Computed values

## reaction Ru(CH2CHCH2)2(cod)* → Ru(CH2CHCH2)(CH2CCH2)(cod)* + H* on Ru(0001) precovered with 7.5 CO per nm², 1.59 nm² cell, cod: 1,5-cyclooctadiene
optB88-vdW//rev-vdW-DF2 results
remark: the same calculation in rev-vdW-DF2 missed its lab check on clean surfaces' barriers; any barrier to entering the layer is left out
E_a,app (from the gas-phase reactant): -1.07 eV

## reaction HCOOH* → HCO* + OH* on Mo(110) precovered with 1.1 PhMe per nm², in-plane cell area 1.75 nm²
RPBE//rev-vdW-DF2 results
remark: any barrier to entering the layer is left out
E_a,app (from the gas-phase reactant): -0.27 eV

## elementary step Ir(CH2CHCH2)(CO)3* → Ir(CH2CHCH)(CO)3* + H* on NH-covered Ir(111) with 5.6 preadsorbed NH per nm², in-plane cell area 1.61 nm²
rev-vdW-DF2 results
remark: this method missed its lab check on clean surfaces' barriers; the layer has a lower arrangement that the search missed; the barrier may be far too high, as the path may not begin at the reactant's lowest pose; the layer rearranges into a higher form than its reference, and a lower one may exist; the search may have missed a lower arrangement of the layer
E_a,app (from the gas-phase reactant): -2.10 eV

## reaction Ni(iPr-dad)2* → Ni(CH3CH(CH3)NCHCHNC(CH3)CH3)(iPr-dad)* + H* on Al/Ni-terminated NiAl(110) precovered with 8.5 H per nm², 1.64 nm² cell, iPr-dad: 1,4-diisopropyl-1,4-diazabutadiene
RPBE//rev-vdW-DF2 results
remark: any barrier to entering the layer is left out
E_a,app (from the gas-phase reactant): 2.06 eV

## transfer of H from adsorbed Rh(Me-amd)(CO)2 to the surface, giving Rh(CH3NC(CH3)NCH2)(CO)2* and H*, on Rh(111) carrying 11.4 Al per nm², 1.57 nm² cell, Me-amd: N,N'-dimethylacetamidinate
RPBE//rev-vdW-DF2 results
remark: the layer has a lower arrangement that the search missed; the surface itself rearranges; the search may have missed a lower arrangement of the layer
E_a,app (from the gas-phase reactant): -0.84 eV

## reaction Ti(N(CH3)2)3(Cp)* → Ti(CH3NCH2)(N(CH3)2)2(Cp)* + H* on Si-terminated C54-TiSi2(111) precovered with 17.6 Ti per nm², in-plane cell area 1.82 nm²
optB88-vdW//rev-vdW-DF2 results
remark: the same calculation in rev-vdW-DF2 missed its lab check on clean surfaces' barriers; the program warned about an electronic state
E_a,app (from the gas-phase reactant): -3.19 eV

## the reaction Si(CH3)3(OC(CH3)(CHC(CH3)(O)))* → acac* + Si(CH3)3* on Pt(111), acac: acetylacetonate
RPBE//rev-vdW-DF2 results
E_a,app (from the gas-phase reactant): 2.14 eV

## dissociation of adsorbed Al(CH3)2Cl into adsorbed Al(CH3)2 and Cl on N(CH3)2-precovered Al/Sc-terminated Al3Sc(111) (4.3 N(CH3)2/nm²), in-plane cell area 1.16 nm²
optB88-vdW//rev-vdW-DF2 results
remark: the same calculation in rev-vdW-DF2 missed its lab check on clean surfaces' barriers; the barrier may be far too high, as the path may not begin at the reactant's lowest pose; the surface itself rearranges; the layer rearranges into a higher form than its reference, and a lower one may exist; a lower path, on which other bonds change too, may exist; any barrier to entering the layer is left out
E_a,app (from the gas-phase reactant): -0.03 eV